* orthorhombic perovskite KHgF₃, ion: F, by: vacancy, directions: 3: a learned potential (on structures that it relaxed and DFT didn't) 3D percolation barrier for fluorine vacancy hopping, computed with a machine-learning force field (MLFF) 0.21 eV